First-principles data

Within r2SCAN, tetragonal ordered Ba0.8Sr0.2In (P4/mmm, no. 123) is found to have a number of electrons in occupied 5p states per Ba atom of 6.0, an occupied Ba 5p band centre relative to EF of -14.18 eV, a number of electrons in occupied 5s states per In atom of 1.7, an occupied In 5s band centre relative to EF of -5.05 eV, a number of electrons in occupied 5p states per In atom of 2.6 and an occupied In 5p band centre relative to EF of -1.14 eV.

Within r²SCAN+U, rhombohedral V3Tl2RbF12 (R-3m, no. 166) is found to have a number of electrons in occupied 3d states per V atom of 2.9, an occupied V 3d band centre relative to the VBM of -2.64 eV, a number of electrons in occupied 2p states per F atom of 5.6 and an occupied F 2p band centre relative to the VBM of -4.96 eV.

Within r2SCAN, rhombohedral KSn2As3O12 (R-3c, no. 167) is found to have a number of electrons in occupied 4s states per As atom of 0.5, an occupied As 4s band centre relative to the VBM of -8.62 eV, a number of electrons in occupied 4p states per As atom of 1.2, an occupied As 4p band centre relative to the VBM of -4.57 eV, a number of electrons in occupied 2p states per O atom of 5.0 and an occupied O 2p band centre relative to the VBM of -2.19 eV.

Within r2SCAN, Ba4Cu3Al (Pmm2) is found to have a number of electrons in occupied 5p states per Ba atom of 6.0, an occupied Ba 5p band centre relative to EF of -14.26 eV, a number of electrons in occupied 3d states per Cu atom of 9.8, an occupied Cu 3d band centre relative to EF of -2.81 eV, a number of electrons in occupied 3p states per Al atom of 3.3 and an occupied Al 3p band centre relative to EF of -1.23 eV.

Within r2SCAN, tetragonal SnAl3Pt4Sr2 (P-4m2, no. 115) is found to have a number of electrons in occupied 5d states per Pt atom of 9.2, an occupied Pt 5d band centre relative to EF of -3.62 eV, a number of electrons in occupied 3p states per Al atom of 2.2, an occupied Al 3p band centre relative to EF of -3.30 eV, a number of electrons in occupied 5s states per Sn atom of 1.4 and an occupied Sn 5s band centre relative to EF of -7.87 eV.

rhombohedral ScBiF6 (R-3, no. 148) was studied in r2SCAN, where its number of electrons in occupied 6s states per Bi atom equals 1.9, its occupied Bi 6s band centre relative to the VBM equals -6.75 eV, its number of electrons in occupied 6p states per Bi atom equals 0.9, its occupied Bi 6p band centre relative to the VBM equals -4.07 eV, its number of electrons in occupied 3d states per Sc atom equals 1.0 and its occupied Sc 3d band centre relative to the VBM equals -3.19 eV.

Within r²SCAN+rVV10, monoclinic C6H15N3O7 (C2/c, no. 15) is found to have a number of electrons in occupied 2p states per C atom of 2.6, an occupied C 2p band centre relative to the VBM of -4.97 eV, a number of electrons in occupied 1s states per H atom of 0.6, an occupied H 1s band centre relative to the VBM of -5.87 eV, a number of electrons in occupied 2p states per O atom of 4.6 and an occupied O 2p band centre relative to the VBM of -3.07 eV.

monoclinic RuSm2Ge2 (C2/m, no. 12) was studied in r2SCAN, where its number of electrons in occupied 5d states per Sm atom equals 2.1, its occupied Sm 5d band centre relative to EF equals -2.11 eV, its number of electrons in occupied 4d states per Ru atom equals 7.4, its occupied Ru 4d band centre relative to EF equals -2.20 eV, its number of electrons in occupied 4s states per Ge atom equals 1.3 and its occupied Ge 4s band centre relative to EF equals -8.76 eV.

Ti2NiPtCu2Al2 (P-4m2) was studied in r2SCAN, where its number of electrons in occupied 3d states per Ti atom equals 3.0, its occupied Ti 3d band centre relative to EF equals -2.26 eV, its number of electrons in occupied 3d states per Ni atom equals 8.8, its occupied Ni 3d band centre relative to EF equals -2.27 eV, its number of electrons in occupied 5d states per Pt atom equals 8.9 and its occupied Pt 5d band centre relative to EF equals -4.40 eV.

Within r2SCAN, tetragonal Zn2Ni2La (I4/mmm, no. 139) is found to have a number of electrons in occupied 3d states per Zn atom of 10 and an occupied Zn 3d band centre relative to EF of -7.36 eV.

orthorhombic GaSc3 (Immm, no. 71) was studied in r2SCAN, where its number of electrons in occupied 3d states per Sc atom equals 1.8, its occupied Sc 3d band centre relative to EF equals -1.15 eV, its number of electrons in occupied 4s states per Ga atom equals 1.3, its occupied Ga 4s band centre relative to EF equals -6.48 eV, its number of electrons in occupied 4p states per Ga atom equals 2.7 and its occupied Ga 4p band centre relative to EF equals -2.14 eV.

monoclinic V4Ta2Ge3N3 (C2/c, no. 15) was studied in r2SCAN, where its number of electrons in occupied 4p states per Ge atom equals 2.9, its occupied Ge 4p band centre relative to EF equals -4.01 eV, its number of electrons in occupied 2p states per N atom equals 4.1 and its occupied N 2p band centre relative to EF equals -6.69 eV.

monoclinic TlRb5F6 (C2/m, no. 12) was studied in r2SCAN, where its number of electrons in occupied 4p states per Rb atom equals 6.0, its occupied Rb 4p band centre relative to the VBM equals -8.51 eV, its number of electrons in occupied 6s states per Tl atom equals 1.8, its occupied Tl 6s band centre relative to the VBM equals -2.47 eV, its number of electrons in occupied 6p states per Tl atom equals 0.5 and its occupied Tl 6p band centre relative to the VBM equals -2.20 eV.

triclinic Ni7Mo9P6 (P-1, no. 2) was studied in r2SCAN, where its number of electrons in occupied 4d states per Mo atom equals 5.4, its occupied Mo 4d band centre relative to EF equals -3.25 eV, its number of electrons in occupied 3d states per Ni atom equals 8.8, its occupied Ni 3d band centre relative to EF equals -2.47 eV, its number of electrons in occupied 3p states per P atom equals 3.5 and its occupied P 3p band centre relative to EF equals -6.01 eV.

Within r2SCAN, hexagonal Al3Au2PdHf3 (P-62m, no. 189) is found to have a number of electrons in occupied 5d states per Hf atom of 3.0, an occupied Hf 5d band centre relative to EF of -2.50 eV, a number of electrons in occupied 4d states per Pd atom of 9.2, an occupied Pd 4d band centre relative to EF of -4.42 eV, a number of electrons in occupied 5d states per Au atom of 9.4 and an occupied Au 5d band centre relative to EF of -5.92 eV.

LiPbCrO4 (Imma) was studied in r²SCAN+U, where its number of electrons in occupied 2p states per O atom equals 5.0 and its occupied O 2p band centre relative to the VBM equals -2.82 eV.

Within r2SCAN, LaPdAg (P-62m) is found to have a number of electrons in occupied 5d states per La atom of 2.1, an occupied La 5d band centre relative to EF of -2.34 eV, a number of electrons in occupied 4f states per La atom of 0.2, an occupied La 4f band centre relative to EF of -2.43 eV, a number of electrons in occupied 4d states per Pd atom of 9.3 and an occupied Pd 4d band centre relative to EF of -3.12 eV.

Within r2SCAN, rhombohedral ZnPbF6 (R-3, no. 148) is found to have a number of electrons in occupied 2p states per F atom of 5.6 and an occupied F 2p band centre relative to the VBM of -2.08 eV.

rhombohedral Mn3V2Ge2 (R3m, no. 160) was studied in r2SCAN, where its number of electrons in occupied 3d states per V atom equals 3.9, its occupied V 3d band centre relative to EF equals -1.95 eV, its number of electrons in occupied 3d states per Mn atom equals 5.7, its occupied Mn 3d band centre relative to EF equals -2.85 eV, its number of electrons in occupied 4s states per Ge atom equals 1.5 and its occupied Ge 4s band centre relative to EF equals -9.50 eV.

Gd2RuB6 (Pbam) was studied in r2SCAN, where its number of electrons in occupied 2p states per B atom equals 2.4 and its occupied B 2p band centre relative to EF equals -4.16 eV.

Within r2SCAN, Y6Fe2Ga (Immm) is found to have a number of electrons in occupied 4p states per Ga atom of 2.6 and an occupied Ga 4p band centre relative to EF of -1.57 eV.

Within r²SCAN+rVV10, C12H18O5 (Pc) is found to have a number of electrons in occupied 2p states per C atom of 2.7, an occupied C 2p band centre relative to the VBM of -4.86 eV, a number of electrons in occupied 1s states per H atom of 0.7, an occupied H 1s band centre relative to the VBM of -4.81 eV, a number of electrons in occupied 2p states per O atom of 4.6 and an occupied O 2p band centre relative to the VBM of -3.46 eV.

KNbB2O6 (Pmn21) was studied in r2SCAN, where its number of electrons in occupied 2p states per O atom equals 4.9 and its occupied O 2p band centre relative to the VBM equals -2.59 eV.

orthorhombic Sn5La3 (Cmcm, no. 63) was studied in r2SCAN, where its number of electrons in occupied 5d states per La atom equals 2.2, its occupied La 5d band centre relative to EF equals -2.35 eV, its number of electrons in occupied 4f states per La atom equals 0.2, its occupied La 4f band centre relative to EF equals -1.38 eV, its number of electrons in occupied 5s states per Sn atom equals 1.4 and its occupied Sn 5s band centre relative to EF equals -7.48 eV.

Within r2SCAN, monoclinic SnPdBa (P2_1/c, no. 14) is found to have a number of electrons in occupied 5p states per Sn atom of 3.3 and an occupied Sn 5p band centre relative to EF of -2.07 eV.

tetragonal Ni9EuGe4 (I4/mcm, no. 140) was studied in r2SCAN, where its number of electrons in occupied 5d states per Eu atom equals 2.0, its occupied Eu 5d band centre relative to EF equals -3.66 eV, its number of electrons in occupied 4f states per Eu atom equals 6.8, its occupied Eu 4f band centre relative to EF equals -0.35 eV, its number of electrons in occupied 3d states per Ni atom equals 8.9 and its occupied Ni 3d band centre relative to EF equals -2.06 eV.

Within r2SCAN, tetragonal PdHf4 (I4/mmm, no. 139) is found to have a number of electrons in occupied 5d states per Hf atom of 3.0, an occupied Hf 5d band centre relative to EF of -1.70 eV, a number of electrons in occupied 4d states per Pd atom of 9.2 and an occupied Pd 4d band centre relative to EF of -3.87 eV.

hexagonal Al3ZnLa3Ge2 (P-62m, no. 189) was studied in r2SCAN, where its number of electrons in occupied 5d states per La atom equals 2.3, its occupied La 5d band centre relative to EF equals -2.29 eV, its number of electrons in occupied 4f states per La atom equals 0.2, its occupied La 4f band centre relative to EF equals -1.57 eV, its number of electrons in occupied 3d states per Zn atom equals 9.9 and its occupied Zn 3d band centre relative to EF equals -7.80 eV.

C14H13NO7 (P21) was studied in r²SCAN+rVV10, where its number of electrons in occupied 2p states per N atom equals 1.9 and its occupied N 2p band centre relative to the VBM equals -7.58 eV.

Within r2SCAN, rhombohedral Ga4Rh2CoY (R-3m, no. 166) is found to have a number of electrons in occupied 4s states per Ga atom of 1.1, an occupied Ga 4s band centre relative to EF of -7.18 eV, a number of electrons in occupied 4p states per Ga atom of 2.2 and an occupied Ga 4p band centre relative to EF of -3.68 eV.

Ru2NbGe (I4/mmm) was studied in r2SCAN, where its number of electrons in occupied 4p states per Ge atom equals 2.8 and its occupied Ge 4p band centre relative to EF equals -4.75 eV.

Within r2SCAN, orthorhombic Zn4Au4Mg3 (Immm, no. 71) is found to have a number of electrons in occupied 5d states per Au atom of 9.8, an occupied Au 5d band centre relative to EF of -5.15 eV, a number of electrons in occupied 3d states per Zn atom of 10 and an occupied Zn 3d band centre relative to EF of -7.56 eV.